Simulation summary

HF-assisted hydrolysis of the Si-Br bond of SiH(SiH<sub>3</sub>)<sub>2</sub>-Br (cluster model of halogen-etched Si) in water, 3 further explicit waters, etchant at 1 mol/L, associative path
functional: ωB97M-V/C-PCM//B3LYP-D4
remark: this method missed its lab check; counts from a minimum that may not be reached; rough, as its top isn't a saddle
Gibbs free energy of activation ΔG‡ at 25 °C for the greatest climb from the reactants or any previously reached minimum (whether or not on the path): 32.5 kJ/mol

SiO<sub>2</sub> on Si<sub>0.5</sub>Ge<sub>0.5</sub>(001) pseudomorphic to Si, Si atom (bonded to 3 O at 1.61 to 1.64 Å and 1 Si at 2.41 Å; 1.2 Å from the defect's centre; 3.3 Å into the amorphous SiO2 from the interface) at an O vacancy (charge 0; 2.7 Å into the amorphous SiO2 from the interface) in a stack
functional: DFT-HSE06
remark: one small model of the interface; the alloy is an ordered stand-in
IAO-derived net atomic charge q(Si) in the ground state: 1.40 e

gas-phase dissociative ionization e⁻ + VCpF → VCp⁺ + F + 2 e⁻
functional: B2GP-PLYP-D3(BJ)//ωB97X-D3(BJ)
remark: not checked against measurements
minimum energy thermochemically required for the reaction at 0 K: 12.25 eV

indium gallium zinc oxide (InGaZnO<sub>4</sub>) (space group P2/m), complex of In-site W and In-site Hf, with its cations ordered, on the In site with 6 O neighbours at a mean 2.19 Å and the In site with 6 O neighbours at a mean 2.19 Å, net spin 1 μB at charge +3 and 2 μB at charge +2, in a metastable form at charge +2
functional: HISS
remark: the pair isn't bound at some charges; such values missed their lab check
E<sub>opt</sub> (vertical), electron photoionization to the conduction band from charge +2: 2.20 eV
vertical optical emission energy, defect to valence band, charge +2 before capture: 1.84 eV

the reaction CH3C(CH2)NCCHN* → CH3C(CH)NCCHN* + H* on Co/Si-terminated CoSi2(110)
functional: RPBE//rev-vdW-DF2
transition-state energy relative to the adsorbed reactant: 0.36 eV

wurtzite gallium mononitride (space group P6<sub>3</sub>mc), complex of Ga-site Sc and Ga-site Be, charge 0, Cs symmetry, atom: the defect's Be, with 3 N as neighbours
functional: DFT-r2SCAN
highest local vibrational mode (LVM) frequency with only this atom allowed to move: 692 1/cm
middle principal Einstein frequency of the atom with the rest of the lattice held fixed: 673 1/cm
single-atom vibrational frequency in the softest direction with all other atoms frozen: 466 1/cm

HCOOH* → HCOO* + H* on Ru(0001) precovered with 5.9 CH<sub>3</sub>/nm², 1.02 nm² cell
functional: rev-vdW-DF2
remark: this method missed its lab check on clean surfaces' barriers; any barrier to entering the layer is left out
transition-state energy relative to the gas-phase reactant: -0.57 eV

N vacancy near the interface of a SiO<sub>2</sub> layer on the polar faces of GaN, 5.9 Å into the GaN from interface 2, the N face, (000-1), of GaN against SiO2
functional: DFT-HSE06
remark: one site in one model; an unsure charge correction; this method missed its lab check
(+3/+1) charge transition level above the VBM of GaN: 0.56 eV

inward diffusion of O at the stepped Rh(211) surface, the most weakly bound atom of an adsorbed layer of 5.6 O atoms/nm² (4 per cell), with the others left on the surface, from its most stable site up to 2.15 Å deep to that 2.15 to 4.3 Å deep
functional: rev-vdW-DF2
remark: not checked against measurements
E<sub>a</sub> (overall, without ZPE): 1.97 eV
shift in activation energy due to zero-point vibrations: -0.03 eV
prefactor of the rate constant at 300 °C: 8.6e+12 s⁻¹

SiBr(CH<sub>3</sub>)<sub>2</sub>(ads) → SiBrCH<sub>3</sub>(ads) + CH<sub>3</sub>(ads) on W(110)
functional: optB88-vdW//rev-vdW-DF2
remark: not checked against measurements
reaction energy for separately adsorbed reactants and products: 0.23 eV

polar o-phase (Pca21) Hf<sub>0.5</sub>Zr<sub>0.5</sub>O<sub>2</sub> (011) film with 8 layers of metal ions and vacuum on both sides, polar axis c, Hf and Zr in alternate planes, with 1 × (O replaced by N on the positive face and H⁺ added on the negative face) per 37 Å² cell
functional: one-shot HSE06 on r²SCAN+rVV10 orbitals and geometries
remark: not checked against measurements; the bare film is only metastable
energy of reaction of NH<sub>3</sub> with the clean slab to give surface charges and H<sub>2</sub>O, per charge pair (negative if downhill): 0.482 eV

(101) surface of α-cristobalite SiO<sub>2</sub> with a single-silanol density of 4.9 nm⁻², O atom (in ClHO2V; bonded to V) of the adsorbed product of the step O-VOCl2* + H2O → O-VOCl(OH)* + HCl (earlier: VOCl3 binds at O-H and loses Cl as HCl), coverage 0.61 per nm²
functional: r²SCAN ΔSCF on r²SCAN+rVV10 geometries
remark: its lab check passed, but had no case like this; the product may have lower forms
O 1s binding energy (referenced to the vacuum level of the adsorbate-free surface, calibrated to one measured line): 537.17 eV
ΔE<sub>B</sub>(O 1s) relative to the substrate line: -0.80 eV
O 1s CLS in the initial-state approximation, relative to the substrate peak: 0.50 eV
final-state contribution to the O 1s core-level shift relative to the substrate peak: -1.30 eV

anatase TiO2 with 1 Y for Ti and 1 Sb for Ti in 16 formula units, lowest arrangement found, stress-free, space group C2, the ideal anatase cell's axes a ≤ b
functional: DFT (LDA)
remark: not checked against measurements
a-axis length: 3.774 Å
b-axis lattice constant: 3.774 Å
length of lattice vector c: 9.671 Å
volume per formula unit: 34.43 Å³
largest absolute difference between a cell angle and 90°: 0.1 deg

carbon (C) (space group Fd-3m), complex of a single vacancy and a substitutional N impurity, charge 0, spin 1/2, about Cs symmetry, nucleus: C with 4 C at 1.54 to 1.57 Å, 4.4 Å from the atom with the most spin, mean of 2 alike
functional: DFT-HSE06
remark: may be spin-contaminated
principal ¹³C hyperfine coupling constant of smallest magnitude: -21.4 MHz
middle principal component of the carbon-13 HFC tensor (ordered by magnitude): -21.7 MHz
A(¹³C) principal value (largest in magnitude): -33.2 MHz
core-polarization correction to the ¹³C Fermi-contact hyperfine coupling: 3.92 MHz

monoclinic zirconium(IV) oxide (space group P2<sub>1</sub>/c), Zr-site vanadium, in its lowest form at each charge
functional: DFT-HSE06
remark: the supercell may bias an open shell's anisotropy; not checked against measurements
thermodynamic transition level ε(0/-1) relative to the valence band maximum at a hydrostatic volumetric strain of -1.5%: 2.537 eV
thermodynamic transition level ε(0/-1) relative to the valence band maximum at a hydrostatic volumetric strain of +1.5%: 2.497 eV
(0/-1) charge transition level above the VBM at -2% biaxial strain in the (001) plane: 2.791 eV
(0/-1) charge transition level above the VBM at +2% biaxial strain in the (001) plane: 2.323 eV
thermodynamic transition level ε(0/-1) relative to the valence band maximum, uniaxial stress along [100] giving -1% strain: 2.545 eV
thermodynamic transition level ε(0/-1) relative to the valence band maximum, uniaxial stress along [100] giving +1% strain: 2.447 eV

interstitial Ti solute atom in organically modified silicate glass (SiCOH) with two methyl groups to every three Si, charge +2, Fermi level at mid-gap, mean over cells' lowest sites
functional: DD-PBE0 on r²SCAN geometries
remark: not checked against measurements; the glass is a bond-switching model
E<sub>sol</sub> vs. isolated Ti atom: -3.78 eV